First-principles data

## 4H-silicon carbide, v$_\text{C}$, quasi-cubic C site, spin moment 0 μB in charge state +2 and 1 μB in charge state +1
HISS + one-dimensional multiphonon theory with HSE06 coupling results
remark: the carrier changes its orbital on the way; such values missed their lab check badly, and real capture can be far faster
hole capture cross section by direct multiphonon emission at room temperature for the defect in charge state +1: 9.7e-23 cm²

## beta-Si3N4 (P63/m), Mg on Si's site, net spin 1 μB at charge -1 and 0 μB at charge -2
HSE06 + one-dimensional multiphonon theory results
remark: from an extrapolated curve; near or past the s-wave limit, so it only shows fast capture; such values missed their lab check badly, and real capture can be far faster
hole capture cross section by direct multiphonon emission at room temperature for the defect in charge state -2: 2.5e-14 cm²
hole capture cross section by direct multiphonon emission at 150 K for the defect in charge state -2: 4.5e-14 cm²
hole capture cross section by direct multiphonon emission at 450 K for the defect in charge state -2: 2.1e-14 cm²
hole trapping coefficient at room temperature via direct multiphonon emission, trap charge state -2 prior to capture: 2.9e-07 cm³/s
E$_a$ of the hole-capture cross-section σ$_p$(T) around 300 K (initial charge state q = -2): -0.02 eV

## monoclinic hafnium oxide (P2$_1$/c, monoclinic), Na$_\text{Hf}$, total spin moment of 3 μB in the +2 charge state and 2 μB in the +1 charge state
r2SCAN + one-dimensional multiphonon theory with HSE06 coupling results
remark: the spin is unsure; the same atoms are lower as another defect; one charge would lose its carrier to a band; the host also self-traps holes; from an extrapolated curve; such values missed their lab check badly, and real capture can be far faster
hole capture cross section by direct multiphonon emission at room temperature for the defect in charge state +1: 3.4e-22 cm²

## wurtzite gallium nitride (P6$_3$mc, hexagonal), Rh$_\text{Ga}$, total spin moment of 1 μB in the +1 charge state and 2 μB in the 0 charge state
HSE06 + one-dimensional multiphonon theory results
remark: from an extrapolated curve; such values missed their lab check badly, and real capture can be far faster
hole capture cross section by direct multiphonon emission at room temperature for the defect in charge state 0: 1.4e-17 cm²
hole capture cross section by direct multiphonon emission at 150 K for the defect in charge state 0: 7.8e-18 cm²
hole capture cross section by direct multiphonon emission at 450 K for the defect in charge state 0: 3.2e-17 cm²
hole trapping coefficient at room temperature via direct multiphonon emission, trap charge state 0 prior to capture: 1.4e-10 cm³/s
E$_a$ of the hole-capture cross-section σ$_p$(T) around 300 K (initial charge state q = 0): 0.04 eV

## diamond cubic silicon, Au$_\text{Si}$, total spin moment of 2 μB in the +1 charge state and 1 μB in the 0 charge state
HSE06 + one-dimensional multiphonon theory results
remark: the spin is unsure; from an extrapolated curve; such values missed their lab check badly, and real capture can be far faster
hole capture cross section by direct multiphonon emission at room temperature for the defect in charge state 0: 7.6e-15 cm²
hole capture cross section by direct multiphonon emission at 150 K for the defect in charge state 0: 6.8e-15 cm²
hole capture cross section by direct multiphonon emission at 450 K for the defect in charge state 0: 7e-15 cm²
hole trapping coefficient at room temperature via direct multiphonon emission, trap charge state 0 prior to capture: 1.2e-07 cm³/s
E$_a$ of the hole-capture cross-section σ$_p$(T) around 300 K (initial charge state q = 0): 0.00 eV

## quartz (silica) (P3$_2$21, trigonal), Sn$_\text{Si}$-v$_\text{O}$ complex, total spin moment of 1 μB in the +1 charge state and 0 μB in the 0 charge state
HSE06 + one-dimensional multiphonon theory results
remark: one charge is never the lowest (negative U); one vibration describes it poorly; near or past the s-wave limit, so it only shows fast capture; such values missed their lab check badly, and real capture can be far faster
hole capture cross section by direct multiphonon emission at room temperature for the defect in charge state 0: 3.9e-14 cm²
hole capture cross section by direct multiphonon emission at 150 K for the defect in charge state 0: 5.7e-14 cm²
hole capture cross section by direct multiphonon emission at 450 K for the defect in charge state 0: 3e-14 cm²
hole trapping coefficient at room temperature via direct multiphonon emission, trap charge state 0 prior to capture: 2.2e-07 cm³/s
E$_a$ of the hole-capture cross-section σ$_p$(T) around 300 K (initial charge state q = 0): -0.02 eV

## IGZO (P2/m, monoclinic), Ga$_\text{i}$, cation-ordered structure, total magnetic moment 0 μB for q = +3 and 1 μB for q = +2, metastable configuration at q = +3
HISS + one-dimensional multiphonon theory with HSE06 coupling results
remark: the same atoms are lower as another defect; one charge is never the lowest (negative U); from an extrapolated curve; near or past the s-wave limit, so it only shows fast capture; such values missed their lab check badly, and real capture can be far faster
σ$_n$(T = 300 K) for direct multiphonon capture of an electron at a defect of charge +3: 4.7e-12 cm²